Computed values

the reaction Ru(hfac)2(CO)2* + H* → Ru(hfac)(CO)2* + Hhfac* on Ru(0001) precovered with 5.0 H per nm² (1.59 nm² cell, Hhfac: hexafluoroacetylacetone (enol), hfac: hexafluoroacetylacetonate) was studied in harmonic transition-state theory on rev-vdW-DF2 (remark: this method missed its lab check on clean surfaces' barriers; the layer rearranges into a higher form than its reference, and a lower one may exist; the search may have missed a lower arrangement of the layer; DFT didn't follow the whole path; may be too fast, as any rise to the separated fragments isn't counted), where its common logarithm of the rate constant of the forward reaction in s⁻¹ per site, at 200 °C and unit coverages equals 3.0, its common logarithm of the rate constant of the forward reaction in s⁻¹ per site, at 300 °C and unit coverages equals 5.0 and its common logarithm of the rate constant of the forward reaction in s⁻¹ per site, at 400 °C and unit coverages equals 6.4.

SiH₂Cl₂* → SiH₂Cl* + Cl* on the Ni-terminated (100) surface of δ-Ni₂Si (b < a < c setting) with 2.9 CH₂CHCH₂/nm² preadsorbed (cell cross-section 1.05 nm^2) was studied in harmonic transition-state theory on rev-vdW-DF2 (remark: this method missed its lab check on clean surfaces' barriers; the layer rearranges into a higher form than its reference, and a lower one may exist), where its lg(k_fwd/s⁻¹) at 200 °C equals 2.2, its lg(k_fwd/s⁻¹) at 300 °C equals 4.1, its lg(k_fwd/s⁻¹) at 400 °C equals 5.4, its log10 of the site-normalized backward rate constant in s⁻¹ at unit coverages, 300 °C equals 2.6 and its log₁₀ of the reaction probability per gas-surface collision at 300 °C, without blocking by the layer equals -1.8.

Within harmonic transition-state theory on optB88-vdW//rev-vdW-DF2, the reaction Ta(N(CH3)2)5(NH)* + H* → Ta(N(CH3)2)4(NH)* + HN(CH3)2* on N-terminated ε-TaN(10-11) (remark: the same calculation in rev-vdW-DF2 missed its lab check on barriers) is found to have a common logarithm of the rate constant of the forward reaction in s⁻¹ per site, at 200 °C and unit coverages of -6.0, a common logarithm of the rate constant of the forward reaction in s⁻¹ per site, at 300 °C and unit coverages of -2.5, a common logarithm of the rate constant of the forward reaction in s⁻¹ per site, at 400 °C and unit coverages of -0.1 and a log10 of the site-normalized backward rate constant in s⁻¹ at unit coverages, 300 °C of -20.5.

the elementary step NH₃(ads) + I(ads) → NH₂(ads) + HI(ads) on ScSi(010) (Sc/Si termination, axes c < a < b) was studied in harmonic transition-state theory on r2SCAN+rVV10//rev-vdW-DF2 (remark: the same calculation in rev-vdW-DF2 missed its lab check on barriers; a lower path, on which other bonds change too, may exist), where its common logarithm of the rate constant of the forward reaction in s⁻¹ per site, at 200 °C and unit coverages equals -11.1, its common logarithm of the rate constant of the forward reaction in s⁻¹ per site, at 300 °C and unit coverages equals -6.9, its common logarithm of the rate constant of the forward reaction in s⁻¹ per site, at 400 °C and unit coverages equals -3.9 and its log10 of the site-normalized backward rate constant in s⁻¹ at unit coverages, 300 °C equals 9.0.

the decomposition of chemisorbed or physisorbed SiH₃I to surface-bound SiH₂I and H on Co/Si-terminated CoSi₂(110) was studied in harmonic transition-state theory on optB88-vdW//rev-vdW-DF2 (remark: the same calculation in rev-vdW-DF2 missed its lab check on barriers; it probably has a faster way to split), where its lg(k_fwd/s⁻¹) at 200 °C equals 12.3, its lg(k_fwd/s⁻¹) at 300 °C equals 12.4, its lg(k_fwd/s⁻¹) at 400 °C equals 12.6, its log10 of the site-normalized backward rate constant in s⁻¹ at unit coverages, 300 °C equals 11.2 and its log10 of the probability of reaction per surface impingement from the gas at 300 °C equals 0.0.

Within harmonic transition-state theory on RPBE//rev-vdW-DF2, the bond-breaking step HCOOH* → COOH* + hydrogen adatom on molybdenum (110) with a preadsorbed CO density of 7.1 nm⁻² (cell cross-section 1.12 nm^2) (remark: the barrier may be too high, as the path starts above the reactants' lowest state) is found to have a lg(k_fwd/s⁻¹) at 200 °C of 13.0, a lg(k_fwd/s⁻¹) at 300 °C of 13.1, a lg(k_fwd/s⁻¹) at 400 °C of 13.1 and a log10 of the site-normalized backward rate constant in s⁻¹ at unit coverages, 300 °C of 5.8.

Within harmonic transition-state theory on r2SCAN+rVV10//rev-vdW-DF2, the splitting of surface-bound AlI₃ into surface-bound AlI₂ and I on the Al/Rh-terminated (110) face of RhAl already carrying 11.9 adsorbed fluorine atoms per square nanometer (cell cross-section 1.01 nm^2) (remark: the same calculation in rev-vdW-DF2 missed its lab check on clean surfaces' barriers; the surface itself rearranges; the layer rearranges into a lower form than its reference; an adsorbed state may be short-lived; it may split as it lands; the layer has a lower arrangement that the search missed; the saddle has no imaginary mode on a rigid slab; counts from the reactant's rearranged layer; may include a further rebuilding of the surface; may be too fast, as any rise to the separated fragments isn't counted) is found to have a lg(k_fwd/s⁻¹) at 200 °C of 11.6, a lg(k_fwd/s⁻¹) at 300 °C of 11.7 and a lg(k_fwd/s⁻¹) at 400 °C of 11.8.

*CH₃CCH → *CH₂CCH + *H over Rh(100) was studied in harmonic transition-state theory on optB88-vdW//rev-vdW-DF2 (remark: the same calculation in rev-vdW-DF2 missed its lab check on barriers), where its lg(k_fwd/s⁻¹) at 200 °C equals 6.9, its lg(k_fwd/s⁻¹) at 300 °C equals 7.8, its lg(k_fwd/s⁻¹) at 400 °C equals 8.5, its log10 of the site-normalized backward rate constant in s⁻¹ at unit coverages, 300 °C equals 7.9 and its log10 of the probability of reaction per surface impingement from the gas at 300 °C equals 0.0.

the reaction Al(hfac)(CH3)* → Al(hfac)* + CH3* on Al/Cu-terminated η2-CuAl(001) (axes b < c < a) (hfac: hexafluoroacetylacetonate) was studied in harmonic transition-state theory on rev-vdW-DF2 (remark: this method missed its lab check on barriers), where its lg(k_fwd/s⁻¹) at 200 °C equals -0.5, its lg(k_fwd/s⁻¹) at 300 °C equals 1.8, its lg(k_fwd/s⁻¹) at 400 °C equals 3.4 and its log10 of the site-normalized backward rate constant in s⁻¹ at unit coverages, 300 °C equals 6.9.

Within harmonic transition-state theory on rev-vdW-DF2, the reaction TiCpCl3* → TiCpCl2* + Cl* on Al-terminated γ-TiAl(110) precovered with 3.7 CH3CH(CH2)CH3 per nm² (cell cross-section 1.37 nm^2) (remark: this method missed its lab check on clean surfaces' barriers; the surface itself rearranges; the barrier may be too high, as the path starts above the reactants' lowest state; the layer rearranges into a higher form than its reference, and a lower one may exist; may include a further rebuilding of the surface; may be too fast, as any rise to the separated fragments isn't counted) is found to have a lg(k_fwd/s⁻¹) at 200 °C of 4.9, a lg(k_fwd/s⁻¹) at 300 °C of 6.3 and a lg(k_fwd/s⁻¹) at 400 °C of 7.3.

Within harmonic transition-state theory on optB88-vdW//rev-vdW-DF2, OCHC(C)CHO* → CCCHO* + HCO* on Ir(100) (remark: the same calculation in rev-vdW-DF2 missed its lab check on barriers) is found to have a lg(k_fwd/s⁻¹) at 200 °C of 1.6, a lg(k_fwd/s⁻¹) at 300 °C of 3.5, a lg(k_fwd/s⁻¹) at 400 °C of 4.9 and a log10 of the site-normalized backward rate constant in s⁻¹ at unit coverages, 300 °C of 3.3.

iodine loss from adsorbed SiH₂I₂ (SiH₂I₂* → SiH₂I* + I*) on the Mo/Si-terminated (110) slab of tetragonal MoSi₂ was studied in harmonic transition-state theory on optB88-vdW//rev-vdW-DF2 (remark: the same calculation in rev-vdW-DF2 missed its lab check on barriers; it probably has a faster way to split; further bonds break past the saddle), where its lg(k_fwd/s⁻¹) at 200 °C equals 10.7, its lg(k_fwd/s⁻¹) at 300 °C equals 11.0, its lg(k_fwd/s⁻¹) at 400 °C equals 11.2, its log10 of the site-normalized backward rate constant in s⁻¹ at unit coverages, 300 °C equals 9.7 and its log10 of the probability of reaction per surface impingement from the gas at 300 °C equals 0.0.

the dissociation step AlH(CH₃)₂(a) → AlH(CH₃)(a) + CH₃(a) on the Al-terminated RuAl(100) slab with extra Al preadsorbed at an areal density of 14.9 nm⁻² (cell cross-section 1.07 nm^2) was studied in harmonic transition-state theory on RPBE//rev-vdW-DF2 (remark: the barrier may be too high, as the path starts above the reactants' lowest state; the layer is metastable; further bonds break past the saddle), where its lg(k_fwd/s⁻¹) at 200 °C equals 4.6, its lg(k_fwd/s⁻¹) at 300 °C equals 5.9, its lg(k_fwd/s⁻¹) at 400 °C equals 6.8, its log10 of the site-normalized backward rate constant in s⁻¹ at unit coverages, 300 °C equals 6.3 and its log10 of the probability of reaction per surface impingement from the gas at 300 °C equals -3.5.

the reaction Al(CH3CH(CH2)CH3)2* + Ni(tmeda)Cl2* → Al(CH3CH(CH2)CH3)2Cl* + Ni(tmeda)Cl* on Al-terminated Ni2Al3(10-11) (tmeda: tetramethylethylenediamine) was studied in harmonic transition-state theory on r2SCAN+rVV10//rev-vdW-DF2 (remark: the same calculation in rev-vdW-DF2 missed its lab check on barriers; only an estimate, as no saddle converged), where its common logarithm of the rate constant of the forward reaction in s⁻¹ per site, at 200 °C and unit coverages equals -0.9, its common logarithm of the rate constant of the forward reaction in s⁻¹ per site, at 300 °C and unit coverages equals 1.2, its common logarithm of the rate constant of the forward reaction in s⁻¹ per site, at 400 °C and unit coverages equals 2.6 and its log10 of the site-normalized backward rate constant in s⁻¹ at unit coverages, 300 °C equals -2.0.

Within harmonic transition-state theory on optB88-vdW//rev-vdW-DF2, the dissociation of Al(CH₃)₂Cl* into Al(CH₃)Cl* and CH₃* on the Al/Ni-terminated NiAl(110) surface precovered with 22.4 Ni atoms per nm² (cell cross-section 0.94 nm^2) (remark: the same calculation in rev-vdW-DF2 missed its lab check on clean surfaces' barriers; the surface itself rearranges; the program warned about an electronic state; the layer rearranges into a higher form than its reference, and a lower one may exist; may be too fast, as any rise to the separated fragments isn't counted) is found to have a lg(k_fwd/s⁻¹) at 200 °C of 10.2, a lg(k_fwd/s⁻¹) at 300 °C of 10.6 and a lg(k_fwd/s⁻¹) at 400 °C of 10.9.

Within harmonic transition-state theory on r2SCAN+rVV10//rev-vdW-DF2, the reaction Hf(NH3)Cl3* → Hf(NH2)Cl3* + H* on Hf/N-terminated HfN(100) (remark: the same calculation in rev-vdW-DF2 missed its lab check on barriers; the barrier may be too low, as DFT didn't follow the whole path) is found to have a lg(k_fwd/s⁻¹) at 200 °C of 11.1, a lg(k_fwd/s⁻¹) at 300 °C of 11.3, a lg(k_fwd/s⁻¹) at 400 °C of 11.4 and a log10 of the site-normalized backward rate constant in s⁻¹ at unit coverages, 300 °C of -5.9.

the reaction SiCl4* → SiCl3* + Cl* on Si-terminated C54-TiSi2(111) precovered with 1.7 C6H6 per nm² (1.82 nm² cell) was studied in harmonic transition-state theory on RPBE//rev-vdW-DF2 (remark: may be too fast, as any rise to the separated fragments isn't counted; the reactant is unbound in this method, so this means little), where its lg(k_fwd/s⁻¹) at 200 °C equals 3.3, its lg(k_fwd/s⁻¹) at 300 °C equals 4.9 and its lg(k_fwd/s⁻¹) at 400 °C equals 6.1.

Within harmonic transition-state theory on rev-vdW-DF2, the decomposition of chemisorbed or physisorbed SiHOCH(CH₃)₂ to surface-bound SiOCH(CH₃)₂ and H on Si/Ti-terminated Ti₅Si₃(0001) (remark: this method missed its lab check on barriers; the program warned about an electronic state; the barrier may be too low, as DFT didn't follow the whole path) is found to have a lg(k_fwd/s⁻¹) at 200 °C of 6.2, a lg(k_fwd/s⁻¹) at 300 °C of 7.4, a lg(k_fwd/s⁻¹) at 400 °C of 8.3 and a log10 of the site-normalized backward rate constant in s⁻¹ at unit coverages, 300 °C of 1.9.

the surface reaction Mo(NH₂)(PF₃)₄(ads) → Mo(NH₂)(PF₃)₃(ads) + PF₃(ads) on Mo/N-terminated β-Mo₂N(001) was studied in harmonic transition-state theory on RPBE//rev-vdW-DF2 (remark: only an estimate, as no saddle converged), where its lg(k_fwd/s⁻¹) at 200 °C equals 13.0, its lg(k_fwd/s⁻¹) at 300 °C equals 13.1, its lg(k_fwd/s⁻¹) at 400 °C equals 13.1 and its log10 of the site-normalized backward rate constant in s⁻¹ at unit coverages, 300 °C equals 1.3.

the reaction AlH3(N(CH3)3)* → AlH3* + N(CH3)3* on Al-terminated θ-CuAl2(001) precovered with 2.2 Me-amd per nm² (1.83 nm² cell, Me-amd: N,N'-dimethylacetamidinate) was studied in harmonic transition-state theory on RPBE//rev-vdW-DF2 (remark: the layer has a lower arrangement that the search missed; the layer rearranges into a higher form than its reference, and a lower one may exist; no saddle, and the path may rise further; may be too fast, as any rise to the separated fragments isn't counted; the reactant is unbound in this method, so this means little), where its lg(k_fwd/s⁻¹) at 200 °C equals 3.7, its lg(k_fwd/s⁻¹) at 300 °C equals 5.3 and its lg(k_fwd/s⁻¹) at 400 °C equals 6.4.

Within harmonic transition-state theory on r2SCAN+rVV10//rev-vdW-DF2, the reaction Zr(MeCp)2(CH3)* → Zr(MeCp)(CH3)* + (MeCp)* on Al-terminated D023-ZrAl3(110) (remark: the same calculation in rev-vdW-DF2 missed its lab check on barriers; the barrier may be far too high, as the path may not begin at the reactant's lowest pose; an earlier saddle may be higher) is found to have a lg(k_fwd/s⁻¹) at 200 °C of 4.4, a lg(k_fwd/s⁻¹) at 300 °C of 6.0, a lg(k_fwd/s⁻¹) at 400 °C of 7.2 and a log10 of the site-normalized backward rate constant in s⁻¹ at unit coverages, 300 °C of 0.6.

the reaction SiH2I2* → SiH2I* + I* on Co/Si-terminated CoSi(100) precovered with 2.6 acac per nm² (1.56 nm² cell, acac: acetylacetonate) was studied in harmonic transition-state theory on RPBE//rev-vdW-DF2 (remark: it may split as it lands; the reactant is unbound in this method, so this means little), where its lg(k_fwd/s⁻¹) at 200 °C equals 10.1, its lg(k_fwd/s⁻¹) at 300 °C equals 10.6 and its lg(k_fwd/s⁻¹) at 400 °C equals 10.9.

Within harmonic transition-state theory on r2SCAN+rVV10//rev-vdW-DF2, the reaction WBr5* → WBr4* + Br* on Si-terminated tetragonal WSi2(112) precovered with 7.2 H per nm² (1.24 nm² cell) (remark: the same calculation in rev-vdW-DF2 missed its lab check on clean surfaces' barriers; the layer rearranges into a higher form than its reference, and a lower one may exist; may be too fast, as any rise to the separated fragments isn't counted) is found to have a lg(k_fwd/s⁻¹) at 200 °C of 13.0, a lg(k_fwd/s⁻¹) at 300 °C of 13.1 and a lg(k_fwd/s⁻¹) at 400 °C of 13.1.

the reaction Ni(Me-amd)2* + H* → Ni(Me-amd)* + HMe-amd* on Ni/Si-terminated NiSi(111) precovered with 2.6 H per nm² (1.54 nm² cell, HMe-amd: N,N'-dimethylacetamidine, Me-amd: N,N'-dimethylacetamidinate) was studied in harmonic transition-state theory on r2SCAN+rVV10//rev-vdW-DF2 (remark: the same calculation in rev-vdW-DF2 missed its lab check on clean surfaces' barriers; the layer rearranges into a higher form than its reference, and a lower one may exist; may be too fast, as any rise to the separated fragments isn't counted), where its common logarithm of the rate constant of the forward reaction in s⁻¹ per site, at 200 °C and unit coverages equals 0.2, its common logarithm of the rate constant of the forward reaction in s⁻¹ per site, at 300 °C and unit coverages equals 2.5 and its common logarithm of the rate constant of the forward reaction in s⁻¹ per site, at 400 °C and unit coverages equals 4.1.